formula & space group & case & method & ⟨d(P–O)⟩ over 4 O neighbors of the defect P [Å] \\
\hline
alpha-quartz SiO2 & P3221 & Ge on Si's site next to P on Si's site, charge +1, C1 symmetry & HSE06 at r2SCAN's lattice & 1.529 \\